Within r2SCAN+rVV10, the reaction O-H* + Hf(OtBu)4 → O-Hf(OtBu)3* + tBuOH (Hf(OtBu)4 = tetrakis(tert-butoxo)hafnium) at a full inhibitor layer of trimethoxy(propyl)silane (bound by Si(nPr)(OMe)3 + H* → SiC5H13O2* + CH4O; 2.8 per nm²), less one molecule per cell, on a-SiO2 with an OH site density of 4.1 sites/nm² (supercell area of 1.45 nm²) (remark: one patch of a glass that a learned potential made; the slab has a lower form) is found to have a d(H–O)_TS, shortest of 4 reacting pairs of 1.09 Å, a TS H–O distance (reacting, longest of 4) of 1.36 Å, a shorter of the two reacting Hf-O distances at the TS of 2.15 Å and a max of the two reacting Hf-O distances at the TS of 2.73 Å. The reaction O-H* + Hf(OtBu)4 → O-Hf(OtBu)3* + tBuOH (Hf(OtBu)4 = tetrakis(tert-butoxo)hafnium) at a full inhibitor layer of butanethiol (bound by BuSH + OH* → C4H9S* + H2O; 3.3 per nm²), less one molecule per cell, on amorphous HfO2 with 6.7 OH per nm² (1.19 nm² cell) was studied in r2SCAN+rVV10 (remark: an unconfirmed saddle; one patch of a glass that a learned potential made), where its shorter of the two reacting H-O distances at the TS equals 1.21 Å, its max of the two reacting H-O distances at the TS equals 1.23 Å, its shorter of the two reacting Hf-O distances at the TS equals 2.17 Å and its max of the two reacting Hf-O distances at the TS equals 2.17 Å. The reaction [C5H3N]H* + RuO4 → [C5H3N]ORuO2(OH)* at a full inhibitor layer of pyridine (bound by pyridine → C5H4N* + ½ H2; 4.7 per nm²) on bare Cu(111) (1.48 nm² cell) was studied in r2SCAN+rVV10, where its H–O distance of the forming or breaking bond in the activated complex equals 2.04 Å, its C–O distance of the forming or breaking bond in the activated complex equals 1.70 Å and its C–H distance of the forming or breaking bond in the activated complex equals 1.09 Å. Within r2SCAN+rVV10, the reaction [C6H4S]H* + RuO4 → [C6H4S]ORuO2(OH)* at a full inhibitor layer of benzenethiol (bound by PhSH + NH2* → C6H5S* + NH3; 3.4 per nm²) on amorphous Si3N4 surface with 4.3 NH2 nm⁻² and 4.3 NH nm⁻² (supercell area of 1.16 nm²) (remark: one patch of a glass that a learned potential made; the slab has a lower form) is found to have a H–O distance of the forming or breaking bond in the activated complex of 1.56 Å, a C–O distance of the forming or breaking bond in the activated complex of 1.80 Å and a C–H distance of the forming or breaking bond in the activated complex of 1.16 Å.